PBEsol ΔSCF on r²SCAN+rVV10 geometries gives a surface Zr atom (bonded to 6 O; 1.8 Å below the adsorbate-free surface's top heavy atom) beside intact adsorbed GaEt3 on hydroxylated monoclinic ZrO2(-111) surface (4.5 bridging OH/nm²) (adsorbed at a surface density of 0.75 × 10¹⁴ per cm²) (remark: its lab check passed, but had no case like this; its calibration, in a metal, may not carry over; a bond of the surface opens; less sure for a transition metal in a compound) a core-level Zr 3d5/2 binding energy (from the vacuum level of the adsorbate-free surface, calibrated to one measured line) of 185.78 eV.